DFT results

Q: What does DD-PBE0 on HSE06 geometries give for Lu on Hf's site next to Zr on Hf's site in monoclinic HfO2 (space group P21/c) (charge 0, spin 1/2, about C1 symmetry, nucleus: Lu with 7 O at 2.14 to 2.33 Å, part of the defect, 2.25 Å from the atom with the most spin)?
A: The local spin population from Voronoi analysis is -0.001 electrons.

Task: estimate the DD-PBE0 on HSE06 geometries result for Cr substituting for Al in α-aluminium oxide (space group R-3c) (charge +1, spin 1, about C1 symmetry, nucleus: Al with 6 O at 1.83 to 2.01 Å, 2.83 Å from the atom with the most spin, mean of 2 alike).
Answer: local spin population from Voronoi analysis 0.002 electrons

Task: estimate the r²SCAN on HSE06 geometries result for a Si-site vacancy complexed with Sn substituting for Ge in zincblende SiGe (an ordered alloy, charge 0, spin 1, about C3v symmetry, nucleus: Sn with 3 Si at 2.69 to 2.70 Å, part of the defect, 3.12 Å from the atom with the most spin) (remark: the ground state is unsure; probably depends on the cell's size).
Answer: local spin population from Voronoi analysis -0.024 electrons

Q: What does r²SCAN on HSE06 geometries give for Fe substituting for Ga complexed with Cd substituting for Ga in gallium(III) nitride (charge -1, spin 5/2, about Cs symmetry, nucleus: Fe with 4 N at 1.90 to 1.99 Å, part of the defect and with the most spin)?
A: The local spin population from Voronoi analysis is 3.970 electrons.

Q: What does PBEsol on HSE06 geometries give for a H interstitial defect complexed with a P-site vacancy in gallium(III) phosphide (charge -1, spin 1/2, about Cs symmetry, nucleus: P with 4 Ga at 2.35 to 2.42 Å, 5.78 Å from the atom with the most spin, mean of 2 alike)?
A: The local spin population from Voronoi analysis is 0.030 electrons.

Q: What does HSE06 hybrid DFT give for a substitutional S dopant complexed with a substitutional As dopant in silicon (charge 0, spin 1/2, about Cs symmetry, nucleus: Si with 1 S at 2.30 Å and 3 Si at 2.33 to 2.35 Å, with the most spin, mean of 2 alike) (remark: the cell is far too small for this state)?
A: The local spin population from Voronoi analysis is 0.094 electrons, the net s-electron spin within the atom's projector augmented-wave sphere is 0.004 electrons, the p-orbital spin population in the atom's PAW sphere is 0.030 electrons and the d-orbital spin population in the atom's PAW sphere is 0.001 electrons.

Task: estimate the DD-PBE0 on HSE06 geometries result for W substituting for Hf complexed with La substituting for Zr in HZO (space group Pc) (polar orthorhombic phase, Hf and Zr in alternate (001) planes, charge -3, spin 1, about C1 symmetry, nucleus: W with 6 O at 2.07 to 2.29 Å and 1 Zr at 2.85 Å, part of the defect and with the most spin).
Answer: local spin population from Voronoi analysis 1.508 electrons

Task: estimate the DD-PBE0 on HSE06 geometries result for Au on C's site in C (space group Fd-3m) (charge 0, spin 3/2, about Td symmetry, nucleus: Au with 4 C at 1.91 Å, part of the defect and with the most spin).
Answer: local spin population from Voronoi analysis 0.639 electrons